Computed values

Crystal & Space group & System & Functional & Remark & Result \\
\hline
SrPt$_2$Zn$_4$ & P4$_2$/mnm & (100) surface plane, 11.5 Å film & r2SCAN+SOC & - & density of states N(E) averaged over approximately E$_F$ ± 0.2 eV 0.323 states/eV per atom \\
ScGa$_3$Al$_2$N$_6$ & R3 & P replacing N (site 2 of 4), 1 in 24 & r2SCAN+rVV10 & - & theoretical maximum bandgap in the neighbourhood of the Fermi energy 2.978 eV; theoretical energy of the lowest unoccupied state relative to the highest occupied state 2.978 eV \\
CaAu$_2$Al & Pnma & In replacing Al, 1 in 8 & DFT-HSE06 & - & density of states N(E) averaged over approximately E$_F$ ± 0.4 eV 0.278 states/eV per atom \\
Sr$_5$N$_2$Se$_2$ & C2/m & - & vdW-DF-cx & doubtful: it includes the strain energy of another functional's geometry & formation enthalpy -1.48 eV/atom \\
Mg$_2$SbPO$_6$ & Cmcm & - & DFT-HSE06 & - & formation enthalpy -2.44 eV/atom \\
BaPdO3 & C2/m & (100) surface, 19.5 Å film & r2SCAN+rVV10 & - & valence band maximum below the vacuum level 4.02 eV \\
YNi$_4$Al & Cmmm & neutral vacancy on the Y sublattice, 36-atom cell & DFT-PBEsol & - & density of states N(E) averaged over approximately E$_F$ ± 0.4 eV 0.796 states/eV per atom \\
Sr$_6$AsP$_2$At$_3$ & C2/m & - & DFT-PBEsol & - & volume per atom 35.0 Å^3/atom \\